At the PBE+D3(BJ) level, the Zn_Ga defect (next to 1 Ga and 3 Te) in ordered GaTe0.5Se0.5 (P-6m2, #187) (1 in 16) shows a lattice constant a of 3.931 Å, a lattice constant c of 16.16 Å, a mean distance from the doped site to its 4 nearest neighbours of 2.563 Å and a change in volume per atom of -1.326 %.
According to PW91, SnGeTeSe (Cm, #8) (remark: doubtful: the gap is so narrow that the bands may be inverted) has a hole mass (harmonic mean over directions) of 0.404 m_e.
At the PBEsol level, the (001) surface of CdO (Fm-3m) (9.4 Å film) shows a density of states within about 0.2 eV of the Fermi level of 0.162 states/eV per atom.
At the LDA level, alpha-cristobalite GeO2 (001) (7.2 Å film) (remark: doubtful: it includes the strain energy of another functional's geometry) shows a surface energy of 1.72 J/m².
At the PBEsol level, Ru3RhCo2Al6 (P2/m) shows a density of states within about 0.4 eV of the Fermi level of 0.500 states/eV per atom.
According to LDA, ordered AlAs0.5Sb0.5 (010) (Cm, #8) (13.2 Å film) has a density of states within about 0.2 eV of the Fermi level of 0.427 states/eV per atom.
According to HSE06, a two-dimensional structure of CdF2 has a calculated widest gap near the Fermi level of 5.909 eV and a calculated gap between filled and empty levels of 5.909 eV.
At the PBEsol level, the (311) surface of Rh (Fm-3m) (6.8 Å film) shows a work function of 4.86 eV. In the lab, Rh (fcc, Fm-3m) shows a work function of 4.75 eV (polycrystal).
According to LDA, C substituting for N (next to 2 Al) in YScAl4N6 (Cm) (16.7% C) has a net spin moment of the cell of 0.978 μB and a largest spin moment on one atom of 0.394 μB.
According to PBE+D3(BJ), Pt8S4SbSe11 (P3m1, #156) has a lattice constant a of 7.479 Å and a lattice constant c of 9.559 Å.
According to PBE+D3, a sheet of BiSbSeTe2 (R3m) (2 layers) has a calculated smallest direct gap of 0.512 eV.
According to PBE, Mn2AlSb (100) (P21, #4) (4.9 Å film) has a surface energy of 0.80 J/m².
According to PBE, TaV2Mn3Sn2 (Amm2, #38) (remark: doubtful: it includes the strain energy of another functional's geometry) has a formation energy of 0.07 eV per atom.
At the PBEsol level, Zn2SnSiO6 (R3, #146) shows a hole mass (harmonic mean over directions) of 2.133 m_e, a shear modulus (Hill average) of 47.17 GPa, a Young's modulus (Hill average) of 129.2 GPa, a highest zone-centre vibration of the computed cell of 682.8 cm⁻¹, an energy of mixing from ZnSnO3 and ZnSiO3 in the R-3 structure of 34.18 meV/atom and a Poisson's ratio (Hill average) of 0.370.
According to PET-MAD-S 1.6 (machine-learned potential), In2GaAlSb4 (I-42m, #121) has a formation energy of -0.23 eV per atom.
At the MACE-MPA-0 (machine-learned potential) level, the (001) surface plane of keatite (SiO2) (4.6 Å film) shows a surface energy of 1.29 J/m². When SiO2 (amorphous) is measured, the mean surface energy is 0.259 J/m² (296 K, surface in air, HF solution calorimetry).
According to PBEsol, Zn substituting for Ag (site 1 of 3) in Li3Ag3Sn2 (Pmmm) (16.7% Zn) has a lattice constant a of 4.130 Å, a lattice constant b of 4.198 Å, a lattice constant c of 7.992 Å, a mean distance from the doped site to its 12 nearest neighbours of 2.884 Å and a change in volume per atom of -0.493 %.
According to SevenNet-l3i5+D3(BJ) (machine-learned potential), the Se_Cl defect in CaCl2 (R-3m, #166) (1 in 32) (remark: doubtful: it relaxed to a cell whose proportions differ from the given one's by over 8%) has a substitution energy of 3.09 eV.
According to MACE-MPA-0 (machine-learned potential), ordered AlP0.5As0.5 (11-20) (R3m, #160) (15.8 Å film) has a surface energy of 0.71 J/m².
According to MACE-MPA-0 (machine-learned potential), Hf2S (10-10) (P63/mmc, #194) (11.6 Å film) has a surface energy of 1.77 J/m².
According to PBEsol, ordered Hf0.5Ti0.5O2 (001) (P2/c, #13) (7.6 Å film) has a calculated smallest direct gap of 2.287 eV.
At the PBEsol level, the Cu_Zn defect (site 2 of 4) in Mg2Zn4S3Se3 (P3m1, #156) (1 in 12) shows a substitution energy of 1.78 eV.
According to r2SCAN, the neutral H_i defect in ThTi2O6 (C2/c, #15) (36-atom cell) has a largest shift of a host atom of 0.288 Å.
According to PET-OMat-S (machine-learned potential), In2GaAlSbAs3 (Pmm2, #25) has a volume of 28.0 Å³ per atom.